Computed values

## AuCoS2 in P2/c, (010) surface, 13.2 Å film
LDA results
calculated band gap E_g: 0.0 eV

## MgYAlGe2(11-20) in P3m1, trigonal, 4.2 Å film
LDA results
remark: doubtful: it includes the strain energy of another functional's geometry
E_surf: 1.0 J/m^2

## TaRuFeAl in F-43m
HISS results
calculated minimum direct energy gap: 1.795 eV
hole effective mass m_h* harmonically averaged over directions: 0.433 mₑ

## LiNbO3-type ZnSnO3, Nb_Zn, 1 in 8
r2SCAN results
lattice parameter a: 5.345 Å
c lattice constant: 14.21 Å
⟨d_NN⟩ (dopant site, 3-fold coordination): 1.925 Å
ΔV_atom/V_atom: 4.263 %

## ScNi5 in P6/mmm, hexagonal
PBEsol results
calculated band gap E_g: 0.0 eV

## Hf2IrAl3 in R-3m, rhombohedral, Hf_Al^{0}, 24-atom cell, from the pure elements
LDA results
formation energy E_f: 1.2 eV

## LaIrAl in Pnma, orthorhombic, V_Ir^{0}, 24-atom cell, from the pure elements
PET-OMat-S (machine-learned potential) results
formation energy E_f: 2.1 eV

## RbNa2Au3Sb2 in R-3m
SOGGA11 results
Debye temperature from elastic constants: 156.1 K